First-principles data

Fe4Co3 [R-3m] by DFT-PBEsol → net spin moment 2.24 μ_B/atom
L21 TiCo2Al by WC → net spin moment 0.24 μ_B/atom; vs expt.: saturation moment per atom = 0.175 μB (L2_1)
(100) Na3CrO4 surface [I-42m], 7.5 Å thick film by hybrid DFT (HSE06) → net spin moment 0.12 μ_B/atom
(100) PdNi2 surface [Immm], 6.5 Å thick film by DFT (r2SCAN) → net spin moment 0.68 μ_B/atom
CrBO4 [I-4] by WC → net spin moment 0.17 μ_B/atom
Ba2CaFeO6 [Fm-3m] by HSE12s → net spin moment 0.40 μ_B/atom
FePd4Co3Pt [Cm] by hybrid DFT (HSE06) → net spin moment 1.30 μ_B/atom
Ru4Co, (0001)-oriented slab, t_film ≈ 11 Å, surface ∥ parent {111}_cubic, outermost Ru → Ir by DFT (r2SCAN) → net spin moment 0.46 μ_B/atom
(11-20) RuCo2Ag surface [P3m1], 3.9 Å thick film by DFT-PBEsol → net spin moment 1.00 μ_B/atom
Co3Ni [P63/mmc] by HISS (remark: doubtful: the cells may be in different spin or electronic states, so their differences needn't come from the stated change) → net spin moment 1.54 μ_B/atom
ScCrAs2 [R-3m] by DFT (r2SCAN) → net spin moment 0.73 μ_B/atom
DyWB4 [Pbam] by HSEsol → net spin moment 0.83 μ_B/atom
(100) SrRuFeGe2 surface [I-4m2], 4.1 Å thick film by hybrid DFT (HSE06) → net spin moment 0.63 μ_B/atom
AgLiMnAsTe4 [I-4] by hybrid DFT (HSE06) → net spin moment 0.50 μ_B/atom
CoMnS3 [P21/m], (010) surface, 9.8 Å film by DFT-PBEsol (remark: doubtful) → net spin moment 0.23 μ_B/atom
(11-20) FeIr2Pd surface [R-3m], 5.4 Å thick film by DFT-PBEsol → net spin moment 0.67 μ_B/atom
(11-20) CoPd2Ni surface [R3m], 6.6 Å thick film by DFT-PBEsol → net spin moment 0.83 μ_B/atom
Pt3Ni7 [C2/m], (110) surface, 14.0 Å film by DFT-PBEsol → net spin moment 0.58 μ_B/atom
(11-20) NiAgCu2 surface [R3m], 5.2 Å thick film by DFT-PBEsol → net spin moment 0.09 μ_B/atom
(11-20) Co4Pt2Cu surface [R-3m], 3.9 Å thick film by DFT (r2SCAN) → net spin moment 1.23 μ_B/atom
PtNi3 [C2/m], (010) surface, 3.9 Å film by DFT (r2SCAN) → net spin moment 0.79 μ_B/atom
GdPtP, (11-20)-oriented slab, thickness of about 10 Å, with substitution of the outermost Gd by La by hybrid DFT (HSE06) → net spin moment 1.42 μ_B/atom
(11-20) RuNi2Cu surface [R3m], 3.8 Å thick film by BLYP (remark: doubtful) → net spin moment 0.38 μ_B/atom
(110) U2PtC2 surface [I4/mmm], 4.9 Å thick film by r²SCAN+SOC → net spin moment 0.73 μ_B/atom
FePd2Cu [P4/mmm], (110) surface, 7.7 Å film by DFT (LDA) → net spin moment 0.89 μ_B/atom
(111) CrIr3 surface [Pm-3m], 6.5 Å thick film by HISS (remark: doubtful) → net spin moment 0.53 μ_B/atom
manganese aluminum (MnAl) [P4/mmm], (101) slab, 8.5 Å thick film by hybrid DFT (HSE06) → net spin moment 1.77 μ_B/atom
La2FeCoO6 [R-3] by PBEsol+SOC → net spin moment 0.50 μ_B/atom
PdFeCu3Ni2 [P1] by hybrid DFT (HSE06) → net spin moment 0.73 μ_B/atom
Mn3PtS8 [R-3m] by HISS → net spin moment 0.75 μ_B/atom
(110) ScCo surface [Pm-3m], 6.5 Å thick film by DFT (r2SCAN) (remark: doubtful) → net spin moment 0.38 μ_B/atom
Ag6NiRh2Au3 [Cmmm] by PBEsol+SOC → net spin moment 0.10 μ_B/atom